{"compound": "YAgSe2", "space_group": "P212121", "system": "temperature: 300 K", "method": "r²SCAN", "cubic force at classical thermal amplitudes (% of harmonic)": 23, "percentage share of four-phonon interactions in the scattering of heat-conducting phonons": 16, "coherence contribution to lattice thermal conductivity in percent": 32}